Calculated properties

Crystal, Functional, Remark, Result
a-(In₂O₃)₀.₄₉₃(ZnO)₀.₄₁₈(HfO₂)₀.₀₉, r2SCAN with HSE06's shift, a learned potential made the glass, n at 633 nm 2.132
a-(In₂O₃)₀.₄₇₁(Al₂O₃)₀.₁₆(ZnO)₀.₃₁₉(Ga₂O₃)₀.₀₅, r2SCAN with HSE06's shift, a learned potential made the glass, n at 633 nm 2.011
a-Si₀.₅₄Al₀.₂₆Y₀.₁₄B₀.₀₆O₀.₇₉₅N₀.₆₅, r2SCAN with HSE06's shift, a learned potential made the glass, calculated Tauc band gap 4.85 eV; n at 633 nm 1.850
amorphous W₃₉Ta₃₅Si₂₆ alloy, r²SCAN, a learned potential made the glass, gravimetric density 14.64 g cm⁻³; mean number of nearest neighbours 12.3; average bond distance 2.855 Å; formation energy per atom -0.0343 eV/atom
amorphous Si57Sc29Mg14 oxide, r²SCAN, a learned potential made the glass, formation energy per atom -3.114 eV/atom
amorphous Hf72Pb20Ti8 oxide, r2SCAN+rVV10, a learned potential made the glass, gravimetric density 8.649 g cm⁻³; modulus of elasticity 105 GPa; average cation coordination number 5.98; average bond distance 2.153 Å; formation energy per atom -3.33 eV/atom
a-(Ga₂O₃)₀.₉₀₅(MgO)₀.₀₉₅, r2SCAN with HSE06's shift, a learned potential made the glass, n at 633 nm 1.881
a-(SiO₂)₀.₆₈₄(Y₂O₃)₀.₂₁₇(Al₂O₃)₀.₀₅₉(La₂O₃)₀.₀₃₉, r2SCAN+rVV10, a learned potential made the glass, gravimetric density 3.670 g cm⁻³; modulus of elasticity 85.1 GPa; average cation coordination number 5.07; average bond distance 2.013 Å; formation energy per atom -3.34 eV/atom
a-(HfO₂)₀.₇₀₁(Sc₂O₃)₀.₁₆₂(La₂O₃)₀.₁₃₆, r2SCAN+rVV10, a learned potential made the glass, gravimetric density 7.545 g cm⁻³; modulus of elasticity 124 GPa; average cation coordination number 6.40; average bond distance 2.201 Å; formation energy per atom -3.77 eV/atom
a-(SiO₂)₀.₈₈₃(Al₂O₃)₀.₀₆₁(B₂O₃)₀.₀₅₆, r2SCAN+rVV10, a learned potential made the glass, gravimetric density 2.256 g cm⁻³; modulus of elasticity 63.8 GPa; average cation coordination number 3.91; average bond distance 1.613 Å; formation energy per atom -2.93 eV/atom
amorphous Si55Ta45 oxide, a learned potential, -, specific mass 4.301 g cm⁻³; atomic number density 63.04 atoms/nm³; average cation coordination number 4.545
amorphous Si93Zr7 oxynitride with 75% N, r2SCAN with HSE06's shift, a learned potential made the glass, calculated Tauc band gap 3.72 eV; n at 633 nm 1.989
a-(Al₂O₃)₀.₅₀₄(ZrO₂)₀.₄₀₆(HfO₂)₀.₀₉, r2SCAN with HSE06's shift, a learned potential made the glass, calculated Tauc band gap 5.56 eV; n at 633 nm 1.877
amorphous Fe₇₄Co₁₀B₁₆ alloy, r²SCAN, a learned potential made the glass, gravimetric density 7.533 g cm⁻³; mean number of nearest neighbours 12.3; average bond distance 2.492 Å; formation energy per atom 0.0357 eV/atom
amorphous Al65B35 oxide, r²SCAN, a learned potential made the glass, static k value 6.78
a-(Ta₂O₅)₀.₄₈₆(Al₂O₃)₀.₃₄₉(TiO₂)₀.₁₆₅, r²SCAN, a learned potential made the glass, static k value 14.8